Simulation summary

Si: silicon with 2 As added and 3 Si removed, structure 0c01b8 by r2SCAN -> energy from the start -1.19 eV
HfO2: monoclinic HfO2 with 3 O added, in charge state −2, structure 551cdc by PBEsol -> energy from the start 0.06 eV